Computed values

crystal; case; functional; remark; result
the reaction dmpd* + O* → CH3C(CH2)CHC(CH2)CH2* + OH* on Ru(10-15); dmpd: 2,4-dimethylpentadienyl; rev-vdW-DF2; this method missed its lab check; ETS − EIS, with the reactants adsorbed separately as the initial state 1.76 eV
amorphous In-Ga-Zn-O (In:Ga:Zn = 3:1:1); O atom (bonded to 4 In at 2.14 to 2.21 Å), defect-free, quenched sample 4; DFT-r2SCAN; "such values missed their lab check; a learned potential made the glass"; "¹⁷O quadrupole coupling constant (C_Q) 2.20 MHz; asymmetry ηQ of the quadrupole coupling tensor 0.61"